First-principles data

| Formula | Space group | Case | Method | Result |
|---|---|---|---|---|
| Cs<sub>2</sub>LiScSb<sub>2</sub> | Ibam | - | r2SCAN+rVV10 | electric field gradient V<sub>zz</sub> at Cs -1.08 ×10²¹ V/m²; asymmetry parameter of the electric field gradient at Cs 0.60; magnitude of the Cs quadrupole coupling constant 0.089 MHz; highest nuclear quadrupole resonance frequency of cesium 0.018 MHz; electric field gradient V<sub>zz</sub> at Li 0.084 ×10²¹ V/m²; asymmetry parameter of the electric field gradient at Li 0.62 |
| Ta<sub>2</sub>Ru<sub>3</sub> | I4/mmm | - | r²SCAN | log-log slope of magnetic moment versus volume 2.07; bulk modulus 249 GPa |
| ordered VBr<sub>2.5</sub>Cl<sub>0.5</sub> | P1 | - | HSE | calculated E<sub>gap</sub> 2.56 eV |
| C<sub>5</sub>H<sub>6</sub>Cl<sub>2</sub>HgI<sub>2</sub>N<sub>2</sub> | P-1 | - | r2SCAN+rVV10 | H 1s orbital occupancy per atom 0.6; occupied H 1s band center relative to the valence band maximum -5.53 eV; I 5p orbital occupancy per atom 5.6; occupied I 5p band center relative to the valence band maximum -0.78 eV; Cl 3p orbital occupancy per atom 5.0; occupied Cl 3p band center relative to the valence band maximum -4.17 eV |
| TiTa<sub>6</sub>Ru<sub>5</sub> | Cmmm | Mössbauer hyperfine parameters of 99Ru | r²SCAN | mean isomer shift δ with respect to metallic ruthenium 0.00 mm/s |
| Mn<sub>2</sub>PtS<sub>6</sub> | C2/m | - | r2SCAN+rVV10 shifted to the HSE06 gap | n<sub>b</sub>(589 nm) 3.83; n(589 nm) at 33° from the a axis 3.54; RI at 589 nm (47° from the c axis) 5.03 |
| titanium niobium gold nitride TiNb2AuN | No. 123 | - | r²SCAN | magnitude of the Nb quadrupole coupling constant 102 MHz; highest nuclear quadrupole resonance frequency of niobium 16.5 MHz; electric field gradient V<sub>zz</sub> at N 0.69 ×10²¹ V/m²; asymmetry parameter of the electric field gradient at N 0.00; magnitude of the N quadrupole coupling constant 0.343 MHz; highest nuclear quadrupole resonance frequency of nitrogen 0.257 MHz |
| Sc<sub>3</sub>Ni<sub>4</sub>Ge<sub>2</sub>Si<sub>2</sub> | Immm | - | r²SCAN | bare conduction-electron plasma energy E<sub>p</sub> 2.73 eV; minimum unscreened plasma energy over polarizations 2.06 eV; lowest plasmon excitation energy 17.03 eV; opaque-surface solar absorptance α<sub>sol</sub> 48 %; T<sub>vis</sub> of a 10 nm film 24 %; hyperbolic bandwidth 0.00 eV |